First-principles data

compound  symmetry  case  theory  remark  directionally averaged hole effective mass (harmonic mean) [m_e]  observed
Sr3ZrSn2O9  Cmmm, No. 65  -  r²SCAN+rVV10  doubtful  1.156  -
elpasolite Rb2NaYF6  Fm-3m, No. 225  -  revPBE  doubtful  5.158  -
3R-MoSe2  -  +1.5% biaxial strain in the (0001) plane  LDA (VWN)  -  0.778  MoSe2 (phase not stated): hole mass = 0.67 m_e (monolayer, spin-resolved, lighter of two spin-split valence bands)
WMoSe3Te  P3m1, No. 156  -1.2% biaxial strain in the (0001) plane  LDA  -  1.505  -